{"formula": "Tl3SO4F", "sg": "P-43m", "xc": "DFT (PBEsol)", "remark": "without LO-TO splitting", "highest-frequency Γ mode without LO–TO splitting [cm-1]": 993}
{"formula": "SrOF", "sg": "C2/m", "case": "on the lattice of CaOF", "xc": "DFT (r2SCAN)", "remark": "without LO-TO splitting", "highest-frequency Γ mode without LO–TO splitting [cm-1]": 983}
{"formula": "Mo1 S4 V1", "sg": "Pm", "case": "lattice fixed to that of ZrMoS₄", "xc": "r²SCAN+D3(BJ)", "remark": "without LO-TO splitting", "highest-frequency Γ mode without LO–TO splitting [cm-1]": 385}
{"formula": "Al2 Ge1 O5", "sg": "Cmcm", "xc": "MACE-MPA-0 (machine-learned potential)", "remark": "without LO-TO splitting", "highest-frequency Γ mode without LO–TO splitting [cm-1]": 876}
{"formula": "V2CPb", "sg": "P63/mmc", "xc": "DFT (r2SCAN)", "remark": "without LO-TO splitting", "highest-frequency Γ mode without LO–TO splitting [cm-1]": 675}
{"formula": "Bi1 Se3 Si1", "sg": "R-3", "xc": "BEEF-vdW", "remark": "without LO-TO splitting", "highest-frequency Γ mode without LO–TO splitting [cm-1]": 521}
{"formula": "Mg1 Rh1 Sc1 Sn1", "sg": "F-43m", "xc": "PET-OMAD-S (machine-learned potential)", "remark": "without LO-TO splitting", "highest-frequency Γ mode without LO–TO splitting [cm-1]": 257}
{"formula": "Pd1 Ta1", "sg": "P4/nmm", "case": "ε_[100] = -1.6%, uniaxial", "xc": "DFT (PBEsol)", "remark": "without LO-TO splitting", "highest-frequency Γ mode without LO–TO splitting [cm-1]": 197}
{"formula": "Ca2 Mg1 Pd2", "sg": "Immm", "case": "+2.4% biaxial strain parallel to (001), zero out-of-plane strain", "xc": "DFT (r2SCAN)", "remark": "without LO-TO splitting", "highest-frequency Γ mode without LO–TO splitting [cm-1]": 246}
{"formula": "Ga3 La1 Pt1", "sg": "I4mm", "xc": "hybrid DFT (HSE06)", "remark": "without LO-TO splitting", "highest-frequency Γ mode without LO–TO splitting [cm-1]": 220}
{"formula": "Cd1 Se4 Sn1 Zn1", "sg": "I-4", "case": "(001) biaxial strain, ε = +1%", "xc": "DFT (PBEsol)", "remark": "without LO-TO splitting", "highest-frequency Γ mode without LO–TO splitting [cm-1]": 236}
{"formula": "La1 Mg2 O6 Ta1", "sg": "R-3", "xc": "DFT (r2SCAN)", "remark": "without LO-TO splitting", "highest-frequency Γ mode without LO–TO splitting [cm-1]": 775}